Formula  Symmetry  System  Method  Largest local magnetic moment (spin contribution) [Bohr magnetons]
Nd3InN  No. 221  -  DFT (PBEsol)  3.124
As2FeAlO6  R3m  -  PBEsol0  4.215
ZrNCl  -  V_Zr^× in a sheet, 24-atom supercell  PBE0@PBE  0.178
Co2AlO4 spinel  -  -  HSE03  2.922